| Compound | Space group | System | Theory | Result | measured |
|---|---|---|---|---|---|
| fluorite CaF₂ | - | - | LDA+U | Hill-averaged Poisson ratio 0.300; longitudinal wave speed c_L in a polycrystal 6.950 km s⁻¹; speed of sound (shear waves, polycrystal) 3.716 km s⁻¹; Debye characteristic temperature from elastic data 530.1 K | Poisson's ratio 0.29 (fluorite, isotropic polycrystal average), longitudinal speed of sound 6.68 km/s (fluorite, isotropic polycrystal average), transverse speed of sound 3.62 km/s (fluorite, isotropic polycrystal average), Debye temperature 474 K (representative value) |
| PdNi₇Ge₄Si₄ | #6 | +0.8% axial strain in the [001] direction | PET-MAD-S 1.6 (machine-learned potential) | strain energy 0.336 meV atom⁻¹; axial stress under uniaxial loading (tensile positive) 0.992 GPa | - |
| Rb₂LiVS₄ | #70 | at the lattice parameters of Cs₂LiVS₄ | DFT-r2SCAN | average nearest-neighbor distance 2.539 Å; Rb-site bond length averaged over the 8 nearest neighbours 3.697 Å | - |
| Ti₃Co₃Ge₂Si | #174 | - | MACE-MPA-0 (machine-learned potential) | bulk modulus B 181 GPa | - |
| Fe₂Co₂BC | #6 | -3% axial strain in the [100] direction | DFT-PBEsol | magnetic moment per atom 0.73 μB per atom | - |
| HgZnSn2O6 | R3 | - | DFT-PBE | E_f -1.26 eV per atom | - |
| SnSiO4 | Cmmm | -0.75% biaxial strain in the (001) plane | DFT-PBEsol | low-frequency dielectric constant 12.8 | - |
| ordered Zr₀.₅Ti₀.₅SnS₄ | #12 | -1.2% isotropic strain within the (001) plane | GW (G₀W₀@PBE) | calculated E_gap 0.84 eV | - |